Calculated properties

aqueous species Y(SO4)2(H2O)6⁻, square antiprismatic, singlet, ligand bound by 2 sulfuryl O; ligand, in any protonation state: sulfate / B3LYP-D4/C-PCM with 12 explicit outer waters / mean bond length from Y to the ligand's sulfuryl O: 2.296 Å / average Y–O distance to the coordinated water molecules: 2.435 Å / number of hydrogen bonds accepted from the solute by outer-shell water molecules: 7 / H-bond count with outer waters (solute as acceptor): 12
niobium trialuminide (NbAl3) in No. 139, B hopping between interstitial positions, in the fastest direction, nearly isotropic / RPBE + harmonic transition-state theory on rescaled r2SCAN geometries and vibrations (remark: not checked against measurements) / log₁₀ D (D in m²/s) at 100 °C: -34.8 / log₁₀ D (D in m²/s) at 400 °C: -21.7 / log₁₀ D (D in m²/s) at 800 °C: -15.5 / activation energy for diffusion from the Arrhenius slope at 400 °C: 2.24 eV / log₁₀[D₀/(m² s⁻¹)] at 400 °C: -4.9
gallium mononitride (GaN), Be-Mn pair (BeGa–MnGa), charge +1, spin 1, about Cs symmetry, nucleus: Ga with 4 N at 1.93 to 2.03 Å, 3.22 Å from the atom with the most spin, mean of 2 alike / HSE06 (remark: the isotropic part lacks core polarization) / principal value of A(⁶⁹Ga) closest to zero: 21.3 MHz / middle principal value of A(⁶⁹Ga) by magnitude: 21.4 MHz / principal value of A(⁶⁹Ga) with the greatest magnitude: 25.5 MHz
α-cristobalite SiO2(101) surface with 4.9 single silanol groups/nm², reaction O-H* + BCl3 + NMe3 → O-BCl2* + NMe3·HCl (first ligand exchange), 1.63 nm² cell / r2SCAN+rVV10 (remark: not checked against measurements) / energy of co-adsorbing both molecules before reaction, negative if bound: -2.16 eV / final-state energy with the by-product desorbed, referenced to the isolated reactants (best site found): -1.46 eV
ordered Hf0.5Zr0.5O2 in No. 7, F-W pair (FO–WHf), polar orthorhombic phase, Hf and Zr in alternate (001) planes, charge -1, spin 1, on the O site with 2 Hf and 1 Zr at a mean 2.11 Å, about C1 symmetry, nucleus: Zr with 7 O at 2.04 to 2.28 Å, 3.39 Å from the atom with the most spin / r2SCAN on HSE06 geometries (remark: hardly checked against measurements for such a metal; the isotropic part is numerically unsure by about 3 MHz; the isotropic part lacks core polarization; in a test radical the isotropic part was over 25% off the all-electron value) / isotropic hyperfine parameter a for zirconium-91: -8.24 MHz
gas-phase dissociative electron attachment e⁻ + Ge(NH2)(dmamp) → Ge(NH2)⁻ + dmamp, dmamp: 1-dimethylamino-2-methyl-2-propoxo / ωB97M-V//ωB97X-D3(BJ) (remark: not checked against measurements) / thermodynamic threshold (T = 0 K): 3.97 eV
protolytic elimination of HF from WF5I + HI to form WF4I2 in the gas phase / r2SCAN-D4//ωB97X-D3(BJ) (remark: the same calculation in ωB97M-V missed its lab check on transition metals' reaction enthalpies) / molar reaction enthalpy Δ_rH at T = 298 K: 40.2 kJ/mol
IGZO (ZnInGaO4) in No. 160, B substitutional on In (BIn), ordered model, charge +3, 1 unpaired electron, B relaxed off the site / r2SCAN / on-site force constant of B along the softest direction: 21.8 eV/Å² / B self-force constant in the principal direction of intermediate stiffness: 24.1 eV/Å² / B self-force constant along the stiffest principal axis: 27.9 eV/Å²
zinc-blende boron nitride, S-vacancy pair (SN–VB), charge -1, spin 1/2, about C3v symmetry, nucleus: S with 3 B at 1.84 Å, part of the defect and with the most spin / HSE06 (remark: the isotropic part lacks core polarization) / smallest-magnitude principal component of A(³³S): 396 MHz / ³³S A-tensor eigenvalue with the middle absolute value: 396 MHz / largest-magnitude principal value of the ³³S hyperfine tensor: 501 MHz
bare CoSi2(111), ending in a Si-Co-Si trilayer, ordered monolayer of the amine C10H6F17N (R-NH2 → RNH2*, R = 1H,1H,2H,2H-perfluorodecyl), 2.34 molecules per nm², 2 per cell / optB88-vdW on rev-vdW-DF2 geometries (remark: not checked against measurements; noisy by about 0.05 eV) / Φ_bare: 5.32 eV
HfO2 in Pca21, Si on Hf's site next to Zr on Hf's site, charge -1, spin 1/2, about C1 symmetry, nucleus: Hf with 7 O at 2.11 to 2.25 Å, 3.28 Å from the atom with the most spin / PBEsol on HSE06 geometries (remark: the electron may be partly the host's own; the isotropic part lacks core polarization) / ¹⁷⁷Hf isotropic hyperfine parameter a_iso: 11.3 MHz / dipolar ¹⁷⁷Hf hyperfine coupling constant T (A∥ = a_iso + 2T): 0.85 MHz
Ta4N3 in No. 139, Ru substitutional on Ta (RuTa), vacancy-ordered rock-salt structure, the lowest of the inequivalent sites / r2SCAN (remark: not checked against measurements; the ideal crystal is unstable in this method) / solution energy of Ru relative to bulk Ru and bulk Ta: 2.28 eV
Ta_4 cluster supported on bare rutile TiO2(110), unreacted with the surface / HSE06+D3(BJ)//r2SCAN+rVV10 (remark: the same calculation in r2SCAN+rVV10 missed its lab check; rests on an intact structure that is metastable against reacting with the surface; the program warned about an electronic state; depends on the slab's thickness) / flat-lying to heaped or upright conversion energy: 2.28 eV
gaseous CoI(CO)3, name: tricarbonyliodocobalt / CCSD(T)//ωB97X-D3(BJ) (remark: not checked against measurements; spin-contaminated; probably a little low, as the bonds to iodine come out too short) / VDE (anion): 2.73 eV
amorphous In-Ga-Zn oxide (In:Ga:Zn = 4:1:1), In atom (bonded to 4 O and 1 H; to 6 O without the defect; 2.18 Å from the defect) at an O vacancy with one H 4.0 Å away (charge -1; as H on metal; the missing O was bonded to 4 In; the metals nearest to the vacant site are In at 1.7 Å, In at 1.9 Å, In at 2.0 Å, Zn at 3.7 Å and Ga at 3.8 Å) / LAK on r2SCAN geometries (remark: such values missed their lab check, which had only other elements; a learned potential made the glass; metals trap two of the electrons, and in HSE06 such forms are almost never as stable as charge +1) / ¹¹⁵In quadrupole coupling C_Q (eQV_zz/h): -258 MHz
a shorted capacitor of wurtzite AlN (0001) between Ru(0001) electrodes, 8 cation planes thick, hcp Ru strained to fit the film, abrupt single-domain model, with 1/3 N removed for each outermost cation at its top interface, at the top electrode / PBEsol with a finer k-mesh on r2SCAN+rVV10 geometries (remark: the same calculation in r2SCAN+rVV10 missed its lab check; a band edge may be pinned at the Fermi level; includes any change in the interface's bonding) / change in electron Schottky barrier height on polarization reversal (P away from minus toward the electrode): 1.71 eV